VFeSb (F-43m) by LDA (VWN) (remark: doubtful: the gap is so narrow that the bands may be inverted) => effective mass of electrons 0.51 m₀
SnCdSi2O6 (C2/c) by r²SCAN => effective mass of electrons 1.67 m₀
tetragonal PbCaTi2O6 (I-42m, tetragonal), on the lattice of PbCaHf2O6 by r²SCAN (remark: doubtful) => effective mass of electrons 0.89 m₀
orthorhombic Sr3P4 (Fdd2, orthorhombic) by PBE+D3(BJ) => effective mass of electrons 0.76 m₀
rhombohedral BaSrZr2O6 (R3m, rhombohedral) by GGA-PBE => effective mass of electrons 0.55 m₀
rhombohedral Ti2Si3C5 (R3m, rhombohedral), -1.2% biaxial strain in the (0001) plane by GGA-PBEsol => effective mass of electrons 0.70 m₀
monoclinic GeSi9 (Cm, monoclinic) by GFN1-xTB (tight binding) (remark: doubtful) => effective mass of electrons 0.37 m₀
CdB2ZrO6 (R-3), +2% biaxial strain in the (0001) plane by GGA-PBE => effective mass of electrons 0.64 m₀